Simulation summary

| Compound | Space group | Theory | Remark | E_f [eV per atom] |
|---|---|---|---|---|
| Ni6Sc2B | Fm-3m | r²SCAN | - | -0.49 |
| CdAg2GeS3Se | Cm | PET-OMat-S (machine-learned potential) | - | -0.34 |
| BeHgGe2As4 | Ama2 | PET-OMAD-S (machine-learned potential) | - | -0.04 |
| ScCo2O6 | P-31m | GGA-PBEsol | - | -1.65 |
| Co2Pt2PdNi | P4mm | BLYP | doubtful: it includes the strain energy of another functional's geometry | 0.05 |
| PbNi4La | Cmmm | MACE-MPA-0 (machine-learned potential) | - | -0.18 |
| MnLiCs2Cl6 | Fm-3m | GGA-PBEsol | - | -1.63 |
| AuTi4AsC2 | P-6m2 | r²SCAN | - | -0.90 |